DFT-r2SCAN gives H_{i} in Pt (Fm-3m) (most stable site, H next to 4 Pt) (remark: run without spin, though r2SCAN would give the crystal moments) a minimum H-Pt distance of 1.80 Å and a H offset from the nearest ideal Pt position of 1.71 Å.